Calculated properties

Crystal & Symmetry & Method & Result \\
\hline
AuC₃NH₅Cl & P2₁/m & r2SCAN+rVV10 & band gap pressure coefficient -248 meV/GPa; calculated band-gap deformation potential dE_g/d ln V 3.10 eV; calculated derivative of the smallest direct gap with respect to ln V 2.67 eV; hydrostatic bulk modulus 12.5 GPa \\
Ba₂ZnRhO₆ & Fm3̄m & r²SCAN & O 2p orbital occupancy per atom 5.1; barycentre of the filled part of the O 2p band referenced to the valence band edge Ev -2.12 eV \\
HfNbSnC & P63mc & r²SCAN & unscreened intraband plasma energy 5.01 eV; minimum unscreened plasma energy over polarizations 3.20 eV; lowest volume plasmon energy Ep 17.35 eV; solar absorptance αs (opaque) 44 %; visible transmittance T_vis at a film thickness of 10 nm 27 %; hyperbolic bandwidth 0.00 eV \\
Y₆C₃S & P2₁/m & r²SCAN & DOS at EF 0.35 per eV per atom \\
CoAu4Zn5 & P4/mmm & r²SCAN & formation energy -0.17 eV atom⁻¹ \\
Rb2NaUI6 & P21/c & r2SCAN+U & on-site magnetic moment m_U 2.86 Bohr magnetons \\
Pb₅SeS₄ & I4/mmm & r2SCAN+rVV10 & electron effective mass for density of states calculations 0.44 m_e; electron effective density of states (Nc) at 300 K 7.3e+18 per cm³; energy offset of the second conduction band from the first 0.19 eV; effective mass of holes 0.17 m_e; density-of-states mass md* for holes 0.42 m_e; valence band effective density of states Nv at 300 K 6.8e+18 per cm³ \\
Fe₁₅GaGe₄ & P4/mmm & r²SCAN & atomic volume 12.2 Å^3/atom \\